DFT results

DFT-r2SCAN run on LaCoBN [P4/nmm], (100) surface, 16.6 Å film finished: mean distance to the nearest neighbour = 1.884 Å, distance between the film's outermost nuclei = 14.83 Å, shortest distance between two atoms = 1.395 Å
DFT-PBEsol run on (100)-oriented TlHgCl3 surface [Pnma], 9.1 Å thick film finished: mean distance to the nearest neighbour = 2.578 Å, distance between the film's outermost nuclei = 9.535 Å, shortest distance between two atoms = 2.278 Å
DFT-r2SCAN run on (100)-oriented BaZnGe3 surface [I4mm], 7.1 Å thick film finished: mean distance to the nearest neighbour = 2.750 Å, distance between the film's outermost nuclei = 4.734 Å, shortest distance between two atoms = 2.536 Å
DFT-r2SCAN run on Au3Sn2Bi2 [C2/m], (110) surface, 4.0 Å film finished: mean distance to the nearest neighbour = 2.763 Å, distance between the film's outermost nuclei = 2.335 Å, shortest distance between two atoms = 2.715 Å
DFT-r2SCAN run on YNiGe2 [Cmcm], (100) surface, 4.0 Å film finished: mean distance to the nearest neighbour = 2.468 Å, distance between the film's outermost nuclei = 2.719 Å, shortest distance between two atoms = 2.339 Å
DFT-r2SCAN run on (010)-oriented Pd2InSb surface [P21/c], 9.4 Å thick film finished: mean distance to the nearest neighbour = 2.666 Å, distance between the film's outermost nuclei = 8.822 Å, shortest distance between two atoms = 2.635 Å
DFT-r2SCAN run on MgSc3Fe2 [P4/mmm], (110) surface, 4.4 Å film finished: mean distance to the nearest neighbour = 2.445 Å, distance between the film's outermost nuclei = 3.469 Å, shortest distance between two atoms = 2.309 Å
DFT-r2SCAN run on (11-20)-oriented BaSbAs surface [P3m1], 7.2 Å thick film finished: mean distance to the nearest neighbour = 2.928 Å, distance between the film's outermost nuclei = 4.710 Å, shortest distance between two atoms = 2.628 Å
DFT-HSE06 run on (010)-oriented ordered Cd0.25Zn0.75Te surface [Cm], 6.5 Å thick film finished: mean distance to the nearest neighbour = 2.636 Å, distance between the film's outermost nuclei = 4.919 Å, shortest distance between two atoms = 2.589 Å
DFT-HSE06 run on MgAg2SiTe4 [I-42m], (100) surface, 15.7 Å film finished: mean distance to the nearest neighbour = 2.599 Å, distance between the film's outermost nuclei = 15.98 Å, shortest distance between two atoms = 2.452 Å
DFT-HSE06 run on (100)-oriented antiperovskite Sr3GeO surface [Pnma], 14.2 Å thick film finished: mean distance to the nearest neighbour = 2.645 Å, distance between the film's outermost nuclei = 13.29 Å, shortest distance between two atoms = 2.440 Å
DFT-r2SCAN run on Ti2NbAl5 [I4/mmm], (100) surface, 3.9 Å film finished: mean distance to the nearest neighbour = 2.725 Å, distance between the film's outermost nuclei = 2.010 Å, shortest distance between two atoms = 2.698 Å